DFT results

* Rb2Sn2AsBi in P3m1: DFT (PBEsol) bulk modulus 24 GPa